DFT results

Calculations on Au replacing Zn (Au_Zn) in ZnInGaO4 (indium gallium zinc oxide) in R3m, #160 (ordered structure, +1 charge state) with HSE06 (remark: its small supercell probably lowers the symmetry) yield a smallest eigenvalue of the on-site force-constant matrix of Au of 9.1 eV/Å², an intermediate principal on-site spring constant k_mid of gold of 35.4 eV/Å² and an on-site force constant of Au along the stiffest direction of 35.9 eV/Å².

Calculations on Au replacing In (Au_In) in InP (indium phosphide) (q = -2) with r²SCAN yield an isotropic on-site force constant of Au of 4.0 eV/Å².

Calculations on Au replacing Al (Au_Al) in AlN (aluminum nitride) (charge state +1, 3 unpaired electrons) with HSE06 (remark: from a small supercell, whose images affect the defect strongly) yield a smallest eigenvalue of the on-site force-constant matrix of Au of 10.1 eV/Å², an intermediate principal on-site spring constant k_mid of gold of 10.1 eV/Å² and an on-site force constant of Au along the stiffest direction of 10.2 eV/Å².

Calculations on a substitutional Au atom (Au_Si) in Si (silicon) (q = -1) with r²SCAN (remark: rough, as its electronic state depends on the k-points; sensitive to a small gap between the defect's levels) yield a smallest eigenvalue of the on-site force-constant matrix of Au of 8.4 eV/Å², an intermediate principal on-site spring constant k_mid of gold of 11.9 eV/Å² and an on-site force constant of Au along the stiffest direction of 12.2 eV/Å².

With HSE06, we obtain for Au on Sn's site in rutile SnO2 in P42/mnm (charge +1) a smallest eigenvalue of the on-site force-constant matrix of Au of 41.8 eV/Å², an intermediate principal on-site spring constant k_mid of gold of 44.4 eV/Å² and an on-site force constant of Au along the stiffest direction of 56.6 eV/Å².

Calculations on Au replacing Mg (Au_Mg) in MgO (magnesium oxide) (charge state +1, 2 unpaired electrons) with PBEsol yield an isotropic on-site force constant of Au of 20.7 eV/Å².

Calculations on Au replacing C (Au_C) in 4H-silicon carbide in P63mc, #186 (polytype 4H, h site of the C sublattice, defect charge +1) with PBEsol (remark: from a small supercell, whose images affect the defect strongly) yield a smallest eigenvalue of the on-site force-constant matrix of Au of 15.2 eV/Å², an intermediate principal on-site spring constant k_mid of gold of 15.2 eV/Å² and an on-site force constant of Au along the stiffest direction of 26.6 eV/Å².

With PBEsol, we obtain for interstitial Au (Au_i) in Ge (germanium) (q = +1) (remark: the host's gap nearly or wholly closes in this functional; rough, as an atom is too loosely held to be harmonic; sensitive to a small gap between the defect's levels) a smallest eigenvalue of the on-site force-constant matrix of Au of 0.9 eV/Å², an intermediate principal on-site spring constant k_mid of gold of 8.2 eV/Å² and an on-site force constant of Au along the stiffest direction of 8.2 eV/Å².

With r²SCAN, we obtain for a substitutional Au atom (Au_C) in C (carbon) in Fd-3m, #227 (charge state -1, 2 unpaired electrons) (remark: rough, as its spin state depends on the k-points) a smallest eigenvalue of the on-site force-constant matrix of Au of 37.0 eV/Å², an intermediate principal on-site spring constant k_mid of gold of 37.0 eV/Å² and an on-site force constant of Au along the stiffest direction of 47.7 eV/Å².